Computed values

* trigonal Mn3La2BaO9 (P-3c1): r2SCAN+U DOS at EF 0.063 per eV per atom